{"formula": "LaMg5Rh6", "sg": "Cmmm", "xc": "r2SCAN", "mean net atomic charge of La from Bader analysis [e]": 1.10, "mean net atomic charge of Mg from Bader analysis [e]": 1.58, "mean net atomic charge of Rh from Bader analysis [e]": -1.50}
{"formula": "potassium germanium bromide", "sg": "P21/m", "xc": "r2SCAN+rVV10", "mean net atomic charge of K from Bader analysis [e]": 0.86, "mean net atomic charge of Ge from Bader analysis [e]": 0.93, "mean net atomic charge of Br from Bader analysis [e]": -0.60}
{"formula": "intermetallic SrCaCu3", "sg": "Cmcm", "xc": "r2SCAN", "mean net atomic charge of Sr from Bader analysis [e]": 1.34, "mean net atomic charge of Ca from Bader analysis [e]": 1.30, "mean net atomic charge of Cu from Bader analysis [e]": -0.88}
{"formula": "As1 Ba4 I2 Rh1", "sg": "P2/m", "xc": "r2SCAN+rVV10", "mean net atomic charge of Ba from Bader analysis [e]": 1.27, "mean net atomic charge of Rh from Bader analysis [e]": -1.61, "mean net atomic charge of As from Bader analysis [e]": -1.81, "mean net atomic charge of I from Bader analysis [e]": -0.82}